Crystal; Space group; Case; Theory; Work function Φ [eV]
WMoB4(11-20) slab; R3m; 7.5-Å-thick slab; DFT-PBEsol; 4.94